hexagonal B<sub>2</sub>Ti (space group P6/mmm), In impurity, rich limits set by the pure elements or spontaneous vacancies, ignoring other compounds; optB86b-vdW on r2SCAN geometries (remark: not checked against measurements; may not be converged with the cell's size; this route is in doubt); equilibrium activation energy of diffusion as an interstitial, from its most stable site (Ti-rich): 9.86 eV; equilibrium activation energy of diffusion as an interstitial, from its most stable site (B-rich): 13.15 eV
cubic NiSi<sub>2</sub> (space group Fm-3m), Os impurity, rich limits set by the pure elements or spontaneous vacancies, ignoring other compounds; PBEsol on r2SCAN geometries (remark: not checked against measurements); equilibrium activation energy of diffusion as an interstitial, from its most stable site (Ni-rich): 4.75 eV; equilibrium activation energy of diffusion as an interstitial, from its most stable site (Si-rich): 6.11 eV
tetragonal N<sub>5</sub>Ta<sub>4</sub> (space group I4/m), Sn impurity, rich limits set by the pure elements or spontaneous vacancies, ignoring other compounds; PBEsol on r2SCAN geometries (remark: not checked against measurements); equilibrium activation energy of diffusion as an interstitial, from its most stable site (Ta-rich): 5.52 eV; equilibrium activation energy of diffusion as an interstitial, from its most stable site (N-rich): 7.59 eV
WC (space group P-6m2), dissolved Os, rich limits set by the pure elements or spontaneous vacancies, ignoring other compounds; DFT-r2SCAN (remark: not checked against measurements); equilibrium activation energy of diffusion as an interstitial, from its most stable site (W-rich): 11.91 eV; equilibrium activation energy of diffusion as an interstitial, from its most stable site (C-rich): 12.38 eV
hexagonal NV (space group P-6m2), Ir impurity, rich limits set by the pure elements or spontaneous vacancies, ignoring other compounds; DFT-r2SCAN (remark: not checked against measurements; this route is in doubt); equilibrium activation energy of diffusion as an interstitial, from its most stable site (V-rich): 9.15 eV; equilibrium activation energy of diffusion as an interstitial, from its most stable site (N-rich): 11.86 eV
hexagonal CMo (space group P-6m2), Fe impurity, rich limits set by the pure elements or spontaneous vacancies, ignoring other compounds; RPBE on r2SCAN geometries (remark: not checked against measurements); equilibrium activation energy of diffusion as an interstitial, from its most stable site (Mo-rich): 5.27 eV; equilibrium activation energy of diffusion as an interstitial, from its most stable site (C-rich): 5.64 eV
orthorhombic RhSi (space group Pnma), Ru impurity, rich limits set by the pure elements or spontaneous vacancies, ignoring other compounds; optB86b-vdW on r2SCAN geometries (remark: not checked against measurements); equilibrium activation energy of diffusion as an interstitial, from its most stable site (Rh-rich): 3.75 eV; equilibrium activation energy of diffusion as an interstitial, from its most stable site (Si-rich): 5.31 eV
orthorhombic Ni<sub>2</sub>Si (space group Pnma), Sn impurity, rich limits set by the pure elements or spontaneous vacancies, ignoring other compounds; PBEsol on r2SCAN geometries (remark: not checked against measurements; this route is in doubt); equilibrium activation energy of diffusion as an interstitial, from its most stable site (Ni-rich): 7.12 eV; equilibrium activation energy of diffusion as an interstitial, from its most stable site (Si-rich): 5.25 eV
cubic CHf (space group Fm-3m), Mo impurity, rich limits set by the pure elements or spontaneous vacancies, ignoring other compounds; DFT-r2SCAN (remark: not checked against measurements); equilibrium activation energy of diffusion as an interstitial, from its most stable site (Hf-rich): 9.21 eV; equilibrium activation energy of diffusion as an interstitial, from its most stable site (C-rich): 10.66 eV
hexagonal B<sub>2</sub>Zr (space group P6/mmm), Be impurity, rich limits set by the pure elements or spontaneous vacancies, ignoring other compounds; DFT-r2SCAN (remark: not checked against measurements; may not be converged with the cell's size; this route is in doubt); equilibrium activation energy of diffusion as an interstitial, from its most stable site (Zr-rich): 8.05 eV; equilibrium activation energy of diffusion as an interstitial, from its most stable site (B-rich): 6.45 eV
tetragonal MoSi<sub>2</sub> (space group I4/mmm), V impurity, rich limits set by the pure elements or spontaneous vacancies, ignoring other compounds; RPBE on r2SCAN geometries (remark: not checked against measurements; may not be converged with the cell's size; this route is in doubt); equilibrium activation energy of diffusion as an interstitial, from its most stable site (Mo-rich): 6.25 eV; equilibrium activation energy of diffusion as an interstitial, from its most stable site (Si-rich): 7.63 eV
hexagonal NTa (space group P-6m2), Mg impurity, rich limits set by the pure elements or spontaneous vacancies, ignoring other compounds; PBEsol on r2SCAN geometries (remark: not checked against measurements); equilibrium activation energy of diffusion as an interstitial, from its most stable site (Ta-rich): 10.63 eV; equilibrium activation energy of diffusion as an interstitial, from its most stable site (N-rich): 13.30 eV